Simulation summary

perovskite CaMnO3 (Pnma, #62) | SCAN | average volume per atom 10.2 Å^3/atom